DFT results

Task: estimate the transition-state theory on rev-vdW-DF2//r2SCAN+rVV10 (no better than guessing on published processes) result for the initial uptake of bis(ethylcyclopentadienyl)ruthenium after the inhibitor hexamethyldisilazane (100 Pa; a layer with a one-molecule gap in each cell wherever it stays) on clean Ru(0001) vs. amorphous SiO2 with 4.1 OH/nm² (P_prec = 10 Pa) (remark: this method missed its lab check on sticking probabilities; first steps on ideal surfaces, not a film's selectivity; one patch of a glass that a learned potential made; the reference surface relaxed to a lower form; the slab has a lower form; this approach missed its lab check on selectivity; uptake on Ru(0001) may be too high; uptake on SiO2 may be too high).
Answer: log10[uptake rate on Ru(0001) / uptake rate on SiO2] at 150 °C 28.0 and log10[uptake rate on Ru(0001) / uptake rate on SiO2] at 250 °C 24.0